Calculated properties

Q: What does HSE06 give for Mg3Co2Ga (space group P4/mmm, tetragonal) (remark: doubtful: it relaxed to a cell whose proportions differ from the given one's by over 8%)?
A: The density of states within about 0.2 eV of the Fermi level is 0.313 states/eV per atom, the spin polarisation near the Fermi level is -3.02 %, the shear modulus (Hill average) is 34.59 GPa, the Young's modulus (Hill average) is 86.74 GPa, the elastic constant C11 is 82.38 GPa and the elastic constant C12 is 40.79 GPa.

Q: What does rev-vdW-DF2 give for CaLaTeSe (space group R3m, rhombohedral)?
A: The density of states within about 0.2 eV of the Fermi level is 0.417 states/eV per atom and the mean Fermi velocity is 5.545 10⁵ m/s.

Task: estimate the HSE06 result for trigonal BaSi2 (space group P-3m1).
Answer: density of states within about 0.2 eV of the Fermi level 0.184 states/eV per atom and mean Fermi velocity 6.833 10⁵ m/s

Q: What does HLE17 give for CoBi2O6 (space group P-31m) (+0.8% uniaxial strain along [0001])?
A: The density of states within about 0.2 eV of the Fermi level is 0.172 states/eV per atom, the spin polarisation near the Fermi level is -95.49 % and the largest spin moment on one atom is 2.666 μB.

Task: estimate the PBEsol result for Pb2HgSeTe2 (space group Imm2, orthorhombic).
Answer: density of states within about 0.2 eV of the Fermi level 0.330 states/eV per atom

Task: estimate the PBEsol result for Ca2ZrFeO6 (space group Fm-3m, cubic) (on the lattice of Ba2ZrFeO6).
Answer: density of states within about 0.2 eV of the Fermi level 0.378 states/eV per atom, spin polarisation near the Fermi level -99.95 % and largest spin moment on one atom 1.656 μB

Task: estimate the r²SCAN result for Ba (space group Cmcm, orthorhombic).
Answer: density of states within about 0.2 eV of the Fermi level 1.200 states/eV per atom and mean Fermi velocity 3.008 10⁵ m/s

Q: What does MS-B86bl give for MnV3P2 (space group I4mm, tetragonal)?
A: The density of states within about 0.2 eV of the Fermi level is 0.657 states/eV per atom, the spin polarisation near the Fermi level is -11.18 % and the largest spin moment on one atom is 3.120 μB.

Task: estimate the PBEsol result for TiFeCoIn (space group F-43m, cubic).
Answer: density of states within about 0.2 eV of the Fermi level 0.313 states/eV per atom, mean Fermi velocity 2.184 10⁵ m/s, shear modulus (Hill average) 94.55 GPa, Young's modulus (Hill average) 243.2 GPa, elastic constant C11 304.8 GPa and elastic constant C12 132.2 GPa

Q: What does PBEsol give for Hf2TiC3 (space group I4/mmm, tetragonal) (on the lattice of Ta2TiC3)?
A: The density of states within about 0.2 eV of the Fermi level is 0.129 states/eV per atom.

Q: What does rVV10 give for Zr3Se4Te2 (space group P-3m1, trigonal)?
A: The density of states within about 0.2 eV of the Fermi level is 0.227 states/eV per atom, the shear modulus (Hill average) is 19.62 GPa, the Young's modulus (Hill average) is 48.95 GPa, the elastic constant C11 is 86.13 GPa, the elastic constant C12 is 20.18 GPa and the elastic constant C13 is 13.57 GPa.

Q: What does r2SCAN+SOC give for La2MnCoSi6 (space group Amm2, orthorhombic) (-1.5% biaxial strain in the (001) plane)?
A: The density of states within about 0.2 eV of the Fermi level is 0.407 states/eV per atom, the energy relative to the unstrained cell is 5.283 meV/atom and the mean in-plane stress, positive in tension is -3.341 GPa.

Q: What does LAK give for BaAuInGe2 (space group I-4m2, tetragonal)?
A: The density of states within about 0.2 eV of the Fermi level is 0.236 states/eV per atom.

Q: What does PBEsol give for Nb3Bi (space group Pm-3n)?
A: The density of states within about 0.2 eV of the Fermi level is 0.454 states/eV per atom, the shear modulus (Hill average) is 74.46 GPa, the Young's modulus (Hill average) is 195.6 GPa, the elastic constant C11 is 311.1 GPa, the elastic constant C12 is 106.8 GPa and the elastic constant C44 is 60.14 GPa.

Task: estimate the PBEsol result for Si3C (space group C2/m, monoclinic) (+0.75% biaxial strain in the (001) plane).
Answer: density of states within about 0.2 eV of the Fermi level 0.268 states/eV per atom

Task: estimate the HSE06 result for Ni2PdZn3 (space group P4/mmm, tetragonal) (on the lattice of Rh2PdZn3).
Answer: density of states within about 0.2 eV of the Fermi level 0.359 states/eV per atom

Q: What does PBEsol give for Ca2LaS3 (space group P-3m1, trigonal)?
A: The density of states within about 0.2 eV of the Fermi level is 0.271 states/eV per atom.

Task: estimate the LDA result for β-MoB2 (space group R-3m).
Answer: density of states within about 0.2 eV of the Fermi level 0.317 states/eV per atom

Task: estimate the WC result for fcc Ca (space group Fm-3m).
Answer: density of states within about 0.2 eV of the Fermi level 1.328 states/eV per atom and mean Fermi velocity 3.926 10⁵ m/s

Task: estimate the r²SCAN result for MgLaAg2Hg2 (space group P-3m1, trigonal).
Answer: density of states within about 0.2 eV of the Fermi level 0.618 states/eV per atom

Q: What does r²SCAN give for HgHfPd (space group P4/nmm, tetragonal) (on the lattice of MgHfPd)?
A: The density of states within about 0.2 eV of the Fermi level is 0.461 states/eV per atom.

Q: What does AM05 give for Mg2Cd2S3Te (space group Cmmm)?
A: The density of states within about 0.2 eV of the Fermi level is 0.099 states/eV per atom.

Q: What does LDA give for A15 V3Ir?
A: The density of states within about 0.2 eV of the Fermi level is 0.691 states/eV per atom.

Q: What does HISS give for Nd3SrN (space group Pm-3m, cubic) (remark: doubtful: the cells may be in different spin or electronic states, so their differences needn't come from the stated change)?
A: The density of states within about 0.2 eV of the Fermi level is 0.551 states/eV per atom, the spin polarisation near the Fermi level is 19.36 % and the largest spin moment on one atom is 3.129 μB.